{"compound": "Ba3Au", "space_group": "R-3m", "method": "DFT-PBEsol", "elastic constant C13 [GPa]": 6.41, "elastic constant C33 [GPa]": 19.98, "elastic constant C44 [GPa]": 4.93, "Voigt-Reuss-Hill Poisson ratio ν_VRH": 0.296, "polycrystalline longitudinal elastic wave velocity v_l [km/s]": 1.968, "transverse elastic wave velocity in the polycrystal [km/s]": 1.059}
{"compound": "Ga2Al3As3Sb2", "space_group": "I-4m2", "method": "DFT-PBEsol", "elastic constant C13 [GPa]": 46.19, "elastic constant C33 [GPa]": 94.79, "elastic constant C44 [GPa]": 43.15, "Voigt-Reuss-Hill Poisson ratio ν_VRH": 0.265, "empirically predicted hardness H_V [GPa]": 5.238, "polycrystalline longitudinal elastic wave velocity v_l [km/s]": 4.897}
{"compound": "hexagonal Co3Pd2", "space_group": "P-6m2, #187", "method": "DFT-PBEsol", "elastic constant C13 [GPa]": 138.9, "elastic constant C33 [GPa]": 374.3, "elastic constant C44 [GPa]": 62.38, "largest single-site spin moment (m_max) [μ_B]": 2.025, "Voigt-Reuss-Hill Poisson ratio ν_VRH": 0.332}
{"compound": "CoPt2Cu2", "space_group": "R3m", "method": "DFT-PBEsol", "elastic constant C13 [GPa]": 142.7, "elastic constant C33 [GPa]": 352.4, "elastic constant C44 [GPa]": 68.04, "largest single-site spin moment (m_max) [μ_B]": 1.789, "Voigt-Reuss-Hill Poisson ratio ν_VRH": 0.323, "polycrystalline longitudinal elastic wave velocity v_l [km/s]": 4.832}